Computed values

GGA-PBEsol run on Sn3Zn2O8 (C2/m) finished: ⟨ε_∞⟩ = 4.427, long-wavelength refractive index n_∞ averaged over polarisation directions = 2.104
GGA-PBEsol run on WN2 (P6422) (remark: doubtful) finished: ⟨ε_∞⟩ = 10.42, long-wavelength refractive index n_∞ averaged over polarisation directions = 3.228
SOGGA11 run on IrCsSe2 (P6_3/mmc) (remark: doubtful) finished: ⟨ε_∞⟩ = 10.36, long-wavelength refractive index n_∞ averaged over polarisation directions = 3.219
r²SCAN run on CdKCl2Br (P4/mmm) finished: ⟨ε_∞⟩ = 3.131, long-wavelength refractive index n_∞ averaged over polarisation directions = 1.769, refractive index difference n_e − n_o = 0.054
GGA-PBEsol run on OsRbCsO2F4 (Cm) (remark: doubtful) finished: ⟨ε_∞⟩ = 2.709, long-wavelength refractive index n_∞ averaged over polarisation directions = 1.646
GGA-PBEsol run on CdSnGeZnO4 (Pm) (remark: doubtful) finished: ⟨ε_∞⟩ = 10.64, long-wavelength refractive index n_∞ averaged over polarisation directions = 3.262
LDA run on PbSrF6 (R-3) finished: ⟨ε_∞⟩ = 2.837, long-wavelength refractive index n_∞ averaged over polarisation directions = 1.684, refractive index difference n_e − n_o = 0.087
GGA-PBEsol run on K3SbS2Se2 (Fmm2) finished: ⟨ε_∞⟩ = 4.476, long-wavelength refractive index n_∞ averaged over polarisation directions = 2.115
r²SCAN run on BAsO4 (F-43m), on the lattice of BNbO4 finished: ⟨ε_∞⟩ = 2.709, long-wavelength refractive index n_∞ averaged over polarisation directions = 1.646, refractive index difference n_e − n_o = 0.000; vs experimental value: unstrained BAsO4 (tetragonal, I-4): refractive index 1.68 (at 589 nm)
r2SCAN+D3(BJ) run on Cd2KCsOSe2 (Cm) finished: ⟨ε_∞⟩ = 4.620, long-wavelength refractive index n_∞ averaged over polarisation directions = 2.149
r²SCAN run on SrCdSn2P4 (I-4) (remark: doubtful) finished: ⟨ε_∞⟩ = 9.756, long-wavelength refractive index n_∞ averaged over polarisation directions = 3.123
GGA-PBEsol run on CsAcTe2 (R-3m) finished: ⟨ε_∞⟩ = 5.851, long-wavelength refractive index n_∞ averaged over polarisation directions = 2.419, refractive index difference n_e − n_o = -0.280